First-principles data

bare α-Al2O3(0001), surface Al atom (bonded to 3 O, and to Cl of the adsorbate; 0.3 Å above the adsorbate-free surface's top heavy atom; one of 3 alike) beside reacted WCl6 (split into Cl5OW (with O from the slab, on Al) and Cl (on Al)), coverage 0.73 per nm² by r2SCAN ΔSCF on r2SCAN+rVV10 geometries (remark: its lab check passed, but had no case like this; other products may be lower) → core-level Al 2p3/2 binding-energy shift (relative to the substrate's own line) -0.09 eV, initial-state part of the Al 2p3/2 shift (relative to the substrate's own line) -0.26 eV, final-state (screening) part of the Al 2p3/2 shift (relative to the substrate's own line) 0.17 eV